DFT results

(101) face of alpha-cristobalite SiO2 carrying 4.9 hydroxyls per square nanometre as single silanols, surface O atom (bonded to H, and to F of the adsorbate; accepting an H bond from O, donating an H bond to O; 1.0 Å above the adsorbate-free surface's top heavy atom) beside reacted F2 (split into F (on Si) and FHO (with OH from the slab, with no bond to the surface)), coverage 0.61 per nm² by PBEsol ΔSCF on r2SCAN+rVV10 geometries (remark: its lab check passed, but had no case like this; other products may be lower; less sure, as electrons probably drifted into a level that the hole pulls down) -> O 1s binding energy (referenced to the vacuum level of the adsorbate-free surface, calibrated to one measured line) 540.62 eV, O 1s binding energy shift relative to the substrate peak 2.68 eV